Task: estimate the r2SCAN result for orthorhombic NiGe (Pnma) (-3% biaxial strain in the (001) plane, other dimensions held).
Answer: lowest zone-centre optic mode frequency (negative when imaginary) 113.2 1/cm

Q: What does vdW-DF give for LaAuO (No. 129)?
A: The lowest zone-centre optic mode frequency (negative when imaginary) is 46.47 1/cm.

Q: What does r2SCAN+D3(BJ) give for NaN3 (I4/mcm)?
A: The lowest zone-centre optic mode frequency (negative when imaginary) is 135.8 1/cm, the ε∞ (isotropic average) is 2.739, the n_avg (long-wavelength limit, mean over directions) is 1.655 and the birefringence (ne − no) is -0.300.
Experimentally, NaN3 (R-3m) has an electronic permittivity of 2.2, a refractive index of 1.38 (in the basal plane) and a size of the birefringence of 0.36 (at 589 nm).

Task: estimate the r2SCAN result for Sn5S3Se2 (No. 12).
Answer: lowest zone-centre optic mode frequency (negative when imaginary) -69.10 1/cm

Task: estimate the r2SCAN result for ZrTiPd (P4/nmm) (-1.6% biaxial strain in the (001) plane).
Answer: lowest zone-centre optic mode frequency (negative when imaginary) 79.64 1/cm

Q: What does PET-OMat-S (machine-learned potential) give for Hg2Mg4SeTe5 (No. 156) (uniaxially strained by +1.6% along [11-20])?
A: The lowest zone-centre optic mode frequency (negative when imaginary) is 15.80 1/cm.

Q: What does PET-OMat-S (machine-learned potential) give for LaAlSe2 (No. 31)?
A: The lowest zone-centre optic mode frequency (negative when imaginary) is 59.17 1/cm.

Q: What does r2SCAN give for YRu2Ge2 (No. 139)?
A: The lowest zone-centre optic mode frequency (negative when imaginary) is 108.6 1/cm, the phonon-induced electrical resistivity parallel to the basal plane at 300 K is 26.62 μΩ cm, the ρc (phonon-limited, 300 K) is 13.76 μΩ cm, the electron-phonon interaction constant lambda is 0.301 and the average distance an electron travels between collisions at 300 K is 7.834 nm.